Computed values

We ran r2SCAN+rVV10 on Al2Si2O7 in C2/c and found that its net spin moment is 0.00 μB/atom.